HSE06 run on tetragonal Be1 Cd4 Te5 (space group I-4), wavelength: 867 finished: n(867 nm, HSE06) = 2.72, birefringence at 867 nm from the HSE06 band structure = 0.014